* H-terminated Si0.5Ge0.5(100)-(2×1) surface with one H per dimer atom, etch step (*Ge)(*GeH)(*Si)SiH + HF(g) → (*Ge)(*GeH)(*Si)SiF + H2(g) (HF replacing H), one Si at the site coordinated before the step to H at 1.49 Å, Si at 2.36 Å and Ge at 2.40 and 2.45 Å, 1.22 nm² simulation cell: RPBE//r2SCAN+rVV10 (remark: r2SCAN+rVV10 missed its lab check on barriers; one random arrangement of the alloy) activation energy Ea, referenced to the adsorbed state 1.30 eV, saddle-point energy relative to the separated reactants 1.34 eV, ETS − E_products(ads) 2.19 eV, max_(i<j) (Ej − Ei) along the reaction path, including desorption 1.34 eV